First-principles data

With DFT (PBEsol), we obtain for GeSi3O8 [Cmmm] (+1.6% biaxial strain in the (001) plane, other dimensions held) (remark: without LO-TO splitting) an ω_max(Γ) of 861 cm^-1. With PET-MAD-S 1.6 (machine-learned potential), we obtain for Al3As2P [P3m1, trigonal] (remark: without LO-TO splitting) an ω_max(Γ) of 430 cm^-1.